crystal & functional & remark & thermochemical reaction threshold ΔE(0 K) [eV] \\
\hline
gas-phase dissociative ionization e⁻ + GaH2(SiMe3) → GaH2 + SiMe3⁺ + 2 e⁻ & PBE0-D3(BJ)//ωB97X-D3(BJ) & not checked against measurements & 9.09 \\
the gas-phase dissociative ionization e⁻ + FeCl2 → FeCl⁺ + Cl + 2 e⁻ & CCSD(T)//ωB97X-D3(BJ) & not checked against measurements & 12.69 \\